Calculated properties

wurtzite ZnO with 25% Li and 25% B on the cation sublattice (stress-free, Zn24Li12B12O48 SQS supercell, one configuration) was studied in r²SCAN (remark: not checked against measurements), where its ε11^S (static, ⊥ c) equals 8.41 and its κ33 (static, fixed strain) equals 11.80.